DFT results

Compound & Symmetry & System & Functional & Remark & Result \\
\hline
Hg2ZnSb2 & P3m1 & -0.5% biaxial strain in the (0001) plane & TM & - & density of states within about 0.2 eV of the Fermi level 0.378 states/eV per atom; energy relative to the unstrained cell 1.112 meV/atom; mean in-plane stress, positive in tension -0.266 GPa \\
Pd3 Sc2 Y1 & P4/mmm & - & SCAN & - & density of states within about 0.2 eV of the Fermi level 0.586 states/eV per atom \\
Ba3 Pb4 & Immm & - & DFT-PBEsol & - & density of states within about 0.2 eV of the Fermi level 0.645 states/eV per atom \\
Cd1 Cu4 Zr1 & F-43m & - & DFT (r2SCAN) & - & density of states within about 0.2 eV of the Fermi level 0.210 states/eV per atom \\
B1 Pd6 Sc2 & Fm-3m & - & DFT (LDA) & - & density of states within about 0.2 eV of the Fermi level 0.713 states/eV per atom \\
Cd4 S2 Sn1 Te3 & I4mm & - & DFT (r2SCAN) & - & density of states within about 0.2 eV of the Fermi level 0.161 states/eV per atom \\
Mn4 Pb1 Si3 Sr2 & Amm2 & in the Sr2Mn4Si3Ge lattice & hybrid DFT (HSE06) & - & density of states within about 0.2 eV of the Fermi level 0.393 states/eV per atom; spin polarisation near the Fermi level 0.89 %; largest spin moment on one atom 3.537 μB \\
Ba2 Ir1 O4 & I4/mmm & - & BEEF-vdW & - & density of states within about 0.2 eV of the Fermi level 0.597 states/eV per atom \\
Cr3Ga2 & P4/mbm & - & TM & not the ground state & density of states within about 0.2 eV of the Fermi level 0.851 states/eV per atom; spin polarisation near the Fermi level 32.63 %; largest spin moment on one atom 1.058 μB \\
Ba2 Ca1 O6 Tc1 & I4/m & - & AM05 & - & density of states within about 0.2 eV of the Fermi level 0.497 states/eV per atom \\
U2Fe2Ga & P4/mbm & - & rMS-RPBEl & - & density of states within about 0.2 eV of the Fermi level 1.142 states/eV per atom \\
N3 Ta1 W2 & R32 & - & SCAN & - & density of states within about 0.2 eV of the Fermi level 0.441 states/eV per atom \\